Calculated properties

| crystal | symmetry | case | functional | remark | isotropic part of the ⁵¹V A tensor [MHz] | b(⁵¹V) (A_∥ = a + 2b) [MHz] |
|---|---|---|---|---|---|---|
| 4H-carborundum | P6_3mc | pair made of silicon on the carbon site and vanadium at the silicon position, 4H polytype, charge +2, spin 1/2, on the hexagonal site of C and the hexagonal site of Si, about Cs symmetry, nucleus: V with 4 C at 2.14 to 2.39 Å and 6 Si at 2.17 to 2.64 Å, part of the defect and with the most spin | PBEsol on HSE06 geometries | transition-metal guests' couplings missed their lab check; the orbital term is left out, and may be large | -38.4 | -56.5 |
| elemental silicon | - | pair made of a substitutional gold impurity and vanadium in an interstitial position, charge -1, spin 3/2, about C3v symmetry, nucleus: V with 9 Si at 2.49 to 2.72 Å and 1 Au at 2.61 Å, part of the defect and with the most spin | DD-PBE0 on HSE06 geometries | transition-metal guests' couplings missed their lab check; sensitive to the k-mesh; rough, as it's sensitive to the k-mesh; the orbital term is left out, and may be large | -3.31 | -7.38 |